* YPdPt6Al4 (space group I-4m2, no. 119): r²SCAN net magnetic moment μ 0.0 Bohr magnetons per atom
* MnFe2GaN4 (space group I-4): r²SCAN net magnetic moment μ 0.5 Bohr magnetons per atom
* Cu2ZnMnIn2O6 (space group Pm): r²SCAN+U net magnetic moment μ 0.0 Bohr magnetons per atom
* CdBr3Cl2 (space group P-1, no. 2): r²SCAN+rVV10 net magnetic moment μ 0.0 Bohr magnetons per atom
* Cu2PtRuO5 (space group P2/m): r²SCAN (remark: the magnetic order is undecided) net magnetic moment μ 0.0 Bohr magnetons per atom
* ScMgNi5 (space group P4/nmm, no. 129): r²SCAN (remark: the magnetic order is undecided) net magnetic moment μ 0.0 Bohr magnetons per atom
* Ni2GaAlS5 (space group P4/nmm, no. 129): r²SCAN+rVV10 net magnetic moment μ 0.0 Bohr magnetons per atom
* W2NiC2 (space group P63/mmc): r²SCAN net magnetic moment μ 0.0 Bohr magnetons per atom
* BiScS2 (space group C2/c, no. 15): r²SCAN+rVV10 net magnetic moment μ 0.0 Bohr magnetons per atom
* WMoO5 (space group I-42d, no. 122): r²SCAN+rVV10 net magnetic moment μ 0.0 Bohr magnetons per atom
* Co4Rh3Pt (space group Fmm2): r²SCAN net magnetic moment μ 1.3 Bohr magnetons per atom
* BaTi2O4 (space group Amm2, no. 38): r²SCAN+U net magnetic moment μ 0.0 Bohr magnetons per atom